{"compound": "SnV3O9", "space_group": "Cc", "method": "r2SCAN+U", "Pugh's ductility index (B/G)": 1.56, "longitudinal wave velocity [km s⁻¹]": 4.76, "shear-wave speed c_s [km s⁻¹]": 2.80, "average speed of sound [km s⁻¹]": 3.10, "Debye temperature [K]": 365, "κ_min [W m-1 K-1]": 0.90}
{"compound": "HgCd2SeS2", "space_group": "Cmc2_1, #36", "method": "GW (G0W0 from r2SCAN)", "calculated bandgap [eV]": 1.50}
{"compound": "SrIr2Ga2B", "space_group": "P4/mmm", "system": "193Ir Mössbauer spectrum", "method": "DFT-r2SCAN", "chemical isomer shift of Ir relative to iridium metal [mm/s]": -0.45}
{"compound": "Li3TeI", "space_group": "P2_1/m, #11", "method": "DFT-HSE06", "calculated bandgap [eV]": 3.63}
{"compound": "Nb3W4Mo4", "space_group": "C2/m, #12", "method": "DFT-r2SCAN", "DOS at the Fermi level [per eV per atom]": 0.44}
{"compound": "Ni2IrSe4", "space_group": "Imma, #74", "method": "DFT-r2SCAN", "average atomic basin volume of nickel from Bader analysis [Å^3]": 12.6, "average atomic basin volume of iridium from Bader analysis [Å^3]": 16.9, "average atomic basin volume of selenium from Bader analysis [Å^3]": 21.7}
{"compound": "K3RaI4", "space_group": "P6_3/mmc, #194", "method": "r2SCAN+rVV10", "Fermi-level DOS projected onto Ra 6d orbitals (per eV per Ra atom)": 0.17, "Fermi-level DOS projected onto I 5p orbitals (per eV per I atom)": 0.002}
{"compound": "C16H17AlBrNS", "space_group": "P-1, #2", "method": "r2SCAN+rVV10", "average atomic basin volume of nitrogen from Bader analysis [Å^3]": 14.0, "average atomic basin volume of hydrogen from Bader analysis [Å^3]": 6.8, "average atomic basin volume of aluminum from Bader analysis [Å^3]": 4.8, "average atomic basin volume of carbon from Bader analysis [Å^3]": 11.4, "average atomic basin volume of sulfur from Bader analysis [Å^3]": 25.4, "average atomic basin volume of bromine from Bader analysis [Å^3]": 34.1}
{"compound": "CoIr6Zn", "space_group": "C2/m, #12", "method": "DFT-r2SCAN", "shear elastic modulus [GPa]": 159, "Young's modulus (Y) [GPa]": 408, "negative ratio of transverse to axial strain": 0.28, "density [g/cc]": 19.3, "bulk modulus (K) [GPa]": 311, "A^U": 0.30}
{"compound": "Ba2Mg12Si7", "space_group": "P-3, #147", "method": "DFT-r2SCAN", "effective mass of holes in the a–b plane [m_e]": 1.8, "c-axis hole mass m_h,c [m_e]": 0.30}
{"compound": "SrLaCoO4", "space_group": "Cmcm, #63", "method": "r2SCAN+U", "bulk modulus B_0 [GPa]": 162}
{"compound": "AcAgF4", "space_group": "P4/mmm, #123", "method": "DFT-r2SCAN", "calculated bandgap [eV]": 3.09}
{"compound": "TaNb14Pd", "space_group": "Cmmm, #65", "method": "DFT-r2SCAN", "average atomic basin volume of tantalum from Bader analysis [Å^3]": 18.7, "average atomic basin volume of niobium from Bader analysis [Å^3]": 17.5, "average atomic basin volume of palladium from Bader analysis [Å^3]": 20.5}
{"compound": "Ba3Ag9Ga2", "space_group": "Immm", "method": "DFT-r2SCAN", "imaginary part of the interband dielectric function at 3 eV": 5.1, "imaginary part of the interband dielectric function at 5 eV": 4.3}
{"compound": "CrP4O12", "space_group": "C2/c, #15", "method": "r2SCAN+U", "elastic constant C11 [GPa]": 120, "elastic constant C12 [GPa]": 19.9, "elastic constant C13 [GPa]": -19.2, "elastic constant C22 [GPa]": 85.0, "elastic constant C23 [GPa]": -19.8, "elastic constant C33 [GPa]": 52.5}
{"compound": "AgMgMnCl6", "space_group": "P-31c, #163", "method": "r2SCAN+U", "average atomic basin volume of silver from Bader analysis [Å^3]": 18.2, "average atomic basin volume of magnesium from Bader analysis [Å^3]": 5.5, "average atomic basin volume of manganese from Bader analysis [Å^3]": 10.1, "average atomic basin volume of chlorine from Bader analysis [Å^3]": 27.8}